Computed values

Within the study of adsorption in HSE06 (starting from r²SCAN+rVV10's structures), the (010) facet of Ag<sub>2</sub>MoO<sub>4</sub> (silver(I) molybdate) [Cmcm, No. 63] (slab: large) is found to have a ΔE<sub>ads</sub>(CO) at the HSE06 level of -0.21 eV.

Within TASK, LaSmGaAlO6 [Pc] (remark: 4f levels left out) is found to have a calculated TASK lowest direct band gap minus fundamental band gap of 0.08 eV.

The (100) facet of Ba<sub>4</sub>WO<sub>7</sub> [C2/c, No. 15] was studied in r²SCAN, where its r2SCAN molecular adsorption energy of H<sub>2</sub> equals -0.13 eV.

Ta<sub>3</sub>Nb<sub>2</sub>O<sub>11</sub>ClF [Cmcm, No. 63] was studied in r²SCAN+D4, where its ΔH<sub>f</sub> equals -2.92 eV per atom.